With LDA, we obtain for Ni$_7$Au$_2$ (P$\bar{3}$1m, no. 162) a net magnetization of 0.42 Bohr magnetons per atom.
Calculations on PdFe$_2$Te$_4$ (C2/m, no. 12) (parallel spin alignment) with r2SCAN yield a net magnetization of 0.74 Bohr magnetons per atom.
With LDA, we obtain for PtCo$_3$B$_2$ (Fmm2, no. 42) a net magnetization of 0.43 Bohr magnetons per atom.
With PBEsol, we obtain for LiCu2F4 (Fd-3m) a net magnetization of 0.14 Bohr magnetons per atom.
With HSE06+D3(BJ), we obtain for VSn$_3$S$_7$Se (P3m1, no. 156) ((0001) in-plane biaxial strain of -2%) a net magnetization of 0.08 Bohr magnetons per atom.
With r2SCAN, we obtain for Sb$_2$CrO$_2$S$_3$ (I4/mmm, no. 139) (antiferromagnetic order between adjacent (110) planes) a net magnetization of 0.00 Bohr magnetons per atom.
Calculations on EuIrPb (P4/nmm, no. 129) (P = 4 GPa) with LDA yield a net magnetization of 2.27 Bohr magnetons per atom.
With PBEsol, we obtain for Ni$_7$Ga (I4/mmm, no. 139) a net magnetization of 0.32 Bohr magnetons per atom.